Calculated properties

Crystal, Space group, Method, Magnetic moment per atom [Bohr magnetons per atom]
Ag1 In2 Zr1, P4/mmm, r²SCAN, 0.00